Simulation summary

lithium manganese gallium telluride (Li3Mn2Ga2Te7) (space group C2, monoclinic) was studied in r²SCAN, where its B0 equals 30 GPa.

the Fe-Co-Pd-Be compound FeCoPd4Be6 (space group P4/mmm, tetragonal) was studied in r²SCAN, where its B0 equals 176 GPa.

Within GGA-PBEsol, chromium aluminum carbide (CrAl4C4) (space group P2_1/m, monoclinic) is found to have a B0 of 172 GPa.

Within r²SCAN, lanthanum manganese silicide (LaMn2Si2) (space group I4/mmm, tetragonal) is found to have a B0 of 87 GPa.

manganese titanium oxide (Mn2TiO6) (space group Pnc2, orthorhombic) was studied in r²SCAN+U, where its B0 equals 230 GPa.

scandium nickel antimonide (ScNiSb) (space group F-43m, cubic) was studied in r²SCAN, where its B0 equals 86 GPa.

WNiB (space group P-62m) was studied in r²SCAN, where its B0 equals 333 GPa.

Within r²SCAN, α-diniobium carbide (space group Pnma, orthorhombic) is found to have a B0 of 238 GPa.

magnesium rhodium aluminum boride (Mg2Rh5AlB2) (space group P4/mbm, tetragonal) was studied in r²SCAN, where its B0 equals 198 GPa.

CrTa17N9 (space group Cm) was studied in r²SCAN, where its B0 equals 288 GPa.

SrLa3Y3HfO12 (space group P1) was studied in r²SCAN, where its B0 equals 146 GPa.

Within r²SCAN, manganese iron sulfide (Mn5Fe2S8) (space group Cm, monoclinic) is found to have a B0 of 45 GPa.

the Y-Co compound YCo (space group I4_1/amd, tetragonal) was studied in r²SCAN, where its B0 equals 74 GPa.

Within r²SCAN+rVV10, nickel vanadium telluride (NiV6Te6) (space group P-62m, hexagonal) is found to have a B0 of 74 GPa.

Within r²SCAN, zirconium titanium manganese germanide (ZrTiMn2Ge2) (space group Pmc2_1, orthorhombic) is found to have a B0 of 119 GPa.

Within r²SCAN+U, Fe2TiO5 (ferric titanate) (space group Cc, monoclinic) is found to have a B0 of 202 GPa.